HISS predicts that an ordinary Si-O bond near the interface of SiO2 with Si(001) (0.5 Å into the Si from interface 1, total charge 0, reaction: Si-O + H2 → Si-H + H-O) (remark: one path at one site in one model; not checked against measurements) has an Ea (forward) of 2.25 eV, an activation energy of the reverse reaction of 1.21 eV and a reaction energy (negative = exothermic) of 1.04 eV.
LAK on r²SCAN geometries predicts that Ce_Mg-doped MgZnO2 (Pmc2_1, 3.12% of Mg sites, 6.6×10^20 cm^-3) (ordered alloy, neutral dopants in a periodic supercell, undoped r2SCAN lattice parameters, without SOC) (remark: not checked against measurements) has a net magnetisation per impurity atom of 1.01 μ_B, a local magnetic moment of Ce of 1.00 μ_B and a mag. moment on the atoms bonded to Ce of -0.04 μ_B.
RPBE at r²SCAN's lattice predicts that a vanadium substitutional on silicon adjacent to a magnesium substitutional on silicon in 4H-silicon carbide (4H polytype, charge +1, Cs symmetry, local vibrational mode: the 3rd highest of 4, mostly of atoms other than the defect's Mg, in a phonon gap) (remark: its lab check passed, but had no case like this) has a harmonic wavenumber ν̃ of 649 1/cm.
ωB97M-V//r²SCAN+rVV10 gives N2 adsorbed on monolayer WS2 (freestanding) (not dissociated, surface concentration 0.72E14 cm-2) (remark: not checked against measurements) an adsorbate binding energy Eb (more negative = stronger binding) of -0.11 eV.